Q: What does HSE give for Zn on Si's site next to interstitial Li in diamond cubic Si (space group Fd-3m) (charge 0, spin 1/2, about C1 symmetry, nucleus: Si with 4 Si at 2.36 to 2.37 Å, 5.91 Å from the atom with the most spin) (remark: probably depends on the cell's size; the isotropic part lacks core polarization)?
A: The eigenvalue of A(²⁹Si) closest to zero is -1.45 MHz, the middle principal silicon-29 HFC value by magnitude is -2.21 MHz and the largest-magnitude principal component of A(²⁹Si) is -16.5 MHz.

Task: estimate the PBEsol on r2SCAN geometries result for one extra Bi atom in porous carbon-doped silicon oxide (SiCOH) with two methyl groups for each three Si (ensemble mean over amorphous models, lowest-energy site in each) (remark: not checked against measurements; the glass is a bond-switching model).
Answer: transition level ε(2+/1+) measured from the VBM 0.68 eV, transition level ε(1+/0) measured from the VBM 2.61 eV and transition level ε(0/1−) measured from the VBM 4.03 eV

Task: estimate the r²SCAN result for a Zn atom (bonded to 4 O; 2.39 Å from the defect) at interstitial H (charge +1; as a hydroxyl; nearest metals Zn at 2.4 Å, Zn at 2.5 Å, Zn at 2.5 Å, Zn at 2.6 Å and In at 2.7 Å) in amorphous ternary oxide containing indium and zinc in a mole ratio of 1 to 5 (remark: such values missed their lab check; a learned potential made the glass; the sign means little, as η is near 1).
Answer: ⁶⁷Zn C_Q 18.6 MHz and EFG asymmetry parameter η 0.96

Task: estimate the LAK on r2SCAN geometries result for a Ga atom (bonded to 4 O; 3.84 Å from the defect) at an O vacancy holding one H (charge -1; as H on metal; the missing O was bonded to 1 Ga and 2 Zn; nearest metals Zn at 1.5 Å, Zn at 2.1 Å, Ga at 2.7 Å, Ga at 2.9 Å and Ga at 3.4 Å) in amorphous ternary oxide containing gallium and zinc in a mole ratio of 1 to 1 (remark: such values missed their lab check; a learned potential made the glass; metals trap two of the electrons).
Answer: ⁷¹Ga QCC (C_Q) -17.6 MHz

Q: What does HSE give for Al-site Mg in ordered In0.25Al0.75P (space group P-43m) (ordered structure, atoms exchanged with the bulk elements) (remark: not checked against measurements)?
A: The defect formation energy at mid-gap is 0.60 eV, the most stable charge state with the Fermi level at midgap is -1 e and the formation energy (charge -1, Fermi level at VBM) is 1.81 eV.

Task: estimate the r²SCAN result for a defect pair of Al-site Zr and Al-site Ga in α-aluminum oxide (space group R-3c) (energetically preferred configuration in each charge state) (remark: not checked against measurements).
Answer: P_min (q = +1, EF at VBM), lowest principal value of the elastic dipole tensor Pij (P > 0 for expansion) 21.0 eV, second-largest principal value of the elastic dipole tensor Pij at q = +1 with the Fermi level at the valence band edge (positive sign for expansion) 21.0 eV and largest principal value of the elastic dipole tensor in charge state +1 with the Fermi level at the VBM (positive for lattice expansion) 22.8 eV

Q: What does r2SCAN+rVV10//rev-vdW-DF2 give for Si2Cl6 on the N(CH3)2-modified Mo3Si(110) slab (silicon termination, initial N(CH3)2 surface density 3.0 per nm²) (periodic surface cell of 1.35 square nanometres) (remark: the same calculation in rev-vdW-DF2 missed its lab check on clean surfaces; it binds differently on the clean surface)?
A: The coverage-induced change in adsorption energy from the clean surface (positive if weaker) is 0.21 eV.

Task: estimate the rev-vdW-DF2 result for an ordered monolayer of the carboxylic acid C12H24O3 (R-COOH → RCOO* + ½ H2, R = 11-hydroxyundecyl) on bare (100)-oriented TiN surface (4.48 × 10¹⁴ molecules/cm², 2 per cell) (remark: this kind of calculation missed its lab check).
Answer: ML thickness (top atom of uncoated substrate to top atom of film, leaving out H) 14.6 Å

Q: What does r2SCAN+rVV10 with PBEsol's Born charges and ε∞ give for a (111) superlattice of perovskite BaTiO3 and BaZrO3 (1 and 1 cation planes in turn, stress-free, space group Fm-3m, pseudocubic axes a ≤ b ≤ c, single domain at 0 K and fixed strain) (remark: this method missed its lab check)?
A: The average static dielectric constant is 98.7, the zero-frequency relative permittivity along the layer normal is 98.7, the static dielectric constant along a is 98.7, the static dielectric constant along b is 98.7 and the static relative permittivity along the c axis is 98.7.

Task: estimate the LAK on r2SCAN geometries result for an O atom (bonded to 1 In and 3 Zn; 2.90 Å from the defect) at an O vacancy with one H 4.2 Å away (charge -1; as H on metal; the missing O was bonded to 2 In and 2 Zn; the metals nearest to the vacant site are In at 1.6 Å, Zn at 2.0 Å, Zn at 2.5 Å, In at 3.1 Å and Zn at 3.3 Å) in amorphous In-Zn oxide (In:Zn = 1:2) (remark: such values missed their lab check; a learned potential made the glass; it may ionize in a larger cell; metals trap two of the electrons, and in HSE06 such forms are almost never as stable as charge +1).
Answer: C_Q (e²qQ/h) of ¹⁷O 3.50 MHz

Q: What does optB88-vdW//rev-vdW-DF2 give for the reaction Ru(acac)2(CO)2* → Ru(acac)(CO)2* + acac* on Ru(10-11) (acac: acetylacetonate) (remark: this method puts whole depositions too far uphill)?
A: The ΔE of reaction with adsorbates at infinite separation is -1.22 eV.

Task: estimate the HSE06-D3(BJ) on r2SCAN+rVV10 geometries result for one O atom on free-standing graphene with a six-atom hole (one ring) whose 6 rim atoms each carry one F (remark: r2SCAN+rVV10 missed the one such barrier measured; only between two bound sites, not for getting free; partly strain, at r2SCAN+rVV10's lattice constant).
Answer: sheet-crossing barrier Eb referenced to the landing site 1.42 eV